Formula & Symmetry & System & Method & Remark & Result \\
\hline
clean Ge(001)-2×1, strained by −1.5% in its plane & - & reaction GeH4(g) → GeH3* + H* (dissociative adsorption) at the two atoms of one dimer (bare Ge and bare Ge), 2.48 nm² cell & r2SCAN+rVV10 & - & zero-point correction to the activation barrier (from the adsorbed state) -0.05 eV; zero-point correction to the transition-state energy (relative to the separated reactants) -0.03 eV; zero-point correction to the adsorption energy before reaction 0.02 eV; zero-point correction to the reaction energy (from the separated reactants to the product) 0.03 eV \\
reaction W((CH3)3CN)2(N(CH3)2)2(g) + H2(g) → W(s) + 2 CH3C(CH2)CH3(g) + 2 CH3NCH2(g) + 2 NH3(g) & - & - & r2SCAN+rVV10//rev-vdW-DF2 & this method missed its lab check, putting depositions too far uphill & electronic reaction energy 2.78 eV; reaction free energy with each gas at 1 bar (200 °C) -0.56 eV; reaction free energy with each gas at 1 bar (300 °C) -1.22 eV; reaction free energy with each gas at 1 bar (400 °C) -1.87 eV \\
a rearranged form of amorphous HfO2 with F, after adsorbing 3.3 HF per nm² & - & 1.20 nm² cell & r2SCAN+rVV10 & a rebuilt layer, which a real surface needn't reach; from a provisional projection; one patch of a glass that a learned potential made & mean ICOHP of the intact back bonds to Hf before the modification (surface O bonded to 1 H of the added atoms) -4.22 eV; mean ICOHP of the intact back bonds to Hf after the modification (surface O bonded to 1 H of the added atoms) -3.68 eV \\
pentatitanium trisilicide & P6$_3$/mcm & randomly distributed Si vacancies, 6.2 per 100 lattice sites, or 17% of the Si sites & r2SCAN on PBEsol geometries & run without spin, though such a defect may be magnetic & rough share of the projected density of states at the Fermi level (on Ti) 99 %; rough share of the projected density of states at the Fermi level (on Si) 1 % \\
process HCl + SiF$_2$(SiH$_3$)$_2$ → SiF$_2$Cl(SiH$_3$) + SiH$_4$ in the aqueous phase & - & undissociated molecules at 1 mol/L in pure water, no explicit solvent & r2SCAN-D4/SMD//B3LYP-D4 & checked against only a few measurements & Gibbs energy of reaction at 25 °C -110.3 kJ/mol \\
MoO2Cl2 adsorbed on Ir(111), with a quarter layer of O in fcc hollows (2×2) & - & coverage 0.98 per nm², intact & rev-vdW-DF2 & a bond of the surface opens & shortest bond from adsorbate Mo to surface O 1.83 Å \\
alpha-aluminum(III) oxide & - & W replacing Al (W$_\text{Al}$), neutral, 3 unpaired electrons, 1e20 defects/cm³ & PBEsol (partly with r2SCAN force constants) + T-matrix and Boltzmann transport & the same calculation in r2SCAN missed its lab check; leaves out scattering by the defect's spin or reorientation & mean phonon-defect scattering rate from the force-constant change alone (2 THz) 0.56 ns⁻¹; mean phonon-defect scattering rate from the force-constant change alone (3 THz) 3.0 ns⁻¹; mean phonon-defect scattering rate from the force-constant change alone (4 THz) 9.7 ns⁻¹; mean phonon-defect scattering rate from the force-constant change alone (6 THz) 47 ns⁻¹; mean phonon-defect scattering rate from the force-constant change alone (8 THz) 58 ns⁻¹; mean phonon-defect scattering rate from the force-constant change alone (12 THz) 100 ns⁻¹ \\
Ru (0001), bare & - & trimethylaluminium adsorbed on a full inhibitor layer of (dimethylamino)trimethylsilane (bound by SiMe3(NMe2) → SiC5H14N* + ½ H2; 1.9 per nm²), 1.57 nm² cell & r2SCAN+rVV10 & the inhibitors move aside, over an unknown barrier & shortest distance from the molecule's Al to an inhibitor's N 2.10 Å; height of the precursor's Al above the undisturbed layer's top heavy atom 1.3 Å; net Bader charge of the adsorbed molecule 0.00 e \\